Simulation summary

crystal  space group  system  method  remark  result
InBr3  R-3  Zr on In's site  r2SCAN+rVV10 with HSE06 band edges  -  ZPL for capture of a valence-band hole (initial charge state 0) 2.97 eV; relaxation energy for hole capture in charge state 0 0.48 eV; mean phonon energy ħω for hole capture at q = 0 19 meV; lower-bound Huang-Rhys factor for capture of a hole by the defect with charge 0 25.0; ΔE_b (classical, nonradiative hole capture, q = 0) 3.17 eV; free-to-bound emission peak (radiative hole capture, initial q = 0) 2.48 eV
rhombohedral Bi  R-3m  dilute Ni solute  r2SCAN+rVV10  it replaces Bi  enthalpy of solution from the pure element 1.77 eV; solution enthalpy at the solid solubility limit 1.77 eV; volume difference relative to the pure host -33.6 Å³ per solute atom
Ag2SnTe2S  Cmc21  (100) facet, outermost layer Te, subsurface Ag, from the bulk band edges  hybrid DFT (HSE06)  -  CBM depth below vacuum 4.73 eV
Ti2Ir2BiAs  Pm  Se atom occupying an As lattice site, 1b site (0.62, 0.5, 0.39), under growth conditions most favorable to the defect  r2SCAN with HSE06 band edges  further charges may be stable  defect formation energy at the valence band maximum (q = +1) 0.66 eV; defect formation energy at the valence band maximum (q = 0) 1.74 eV; defect formation energy at the valence band maximum (q = -1) 3.37 eV